Calculated properties

PBE gives a film, in (001) orientation, of Fe (iron) (about 7 Å thick) a work function φ of 3.85 eV.
PBE+D3(BJ) predicts that a (0001)-oriented BaPb$_{3}$ surface [R$\bar{3}$m, No. 166] (5.7 Å film) has a work function φ of 2.73 eV.
PBE predicts that the (100) surface of NbWO4 [Cmmm] (7.0 Å film) has a work function φ of 5.12 eV.
PBEsol gives a two-dimensional (2D) nanosheet of W$_{2}$Mo$_{2}$TeSe$_{7}$ (remark: doubtful) a work function φ of 5.02 eV.